{"formula": "OH-terminated amorphous SiO2 (4.1 OH nm⁻²)", "case": "(1-ethyl-1,4-cyclohexadiene)(ethylbenzene)ruthenium adsorbed on a full inhibitor layer of trimethoxy(propyl)silane (bound by Si(nPr)(OMe)3 + H* → SiC5H13O2* + CH4O; 2.8 per nm²), less one molecule per cell,, surface cell area 1.45 nm²", "xc": "r²SCAN+rVV10", "remark": "one patch of a glass that a learned potential made; the slab has a lower form", "nearest-neighbor distance from the molecule's H to surface O [angstrom]": 2.41, "vertical distance of the precursor's Ru above the undisturbed layer's highest heavy atom [angstrom]": 0.2, "Q_Bader(adsorbate) [e]": 0.02}
{"formula": "amorphous WO3 with 4.1 OH/nm² (model of the native oxide on W)", "case": "tetrakis(dimethylamido)hafnium adsorbed on a full inhibitor layer of trimethoxy(propyl)silane (bound by Si(nPr)(OMe)3 + H* → SiC5H13O2* + CH4O; 2.0 per nm²), less one molecule per cell,, surface cell area 1.46 nm²", "xc": "r²SCAN+rVV10", "remark": "one patch of a glass that a learned potential made", "nearest-neighbor distance from the molecule's H to surface O [angstrom]": 2.30, "vertical distance of the precursor's Hf above the undisturbed layer's highest heavy atom [angstrom]": 0.3, "Q_Bader(adsorbate) [e]": 0.16}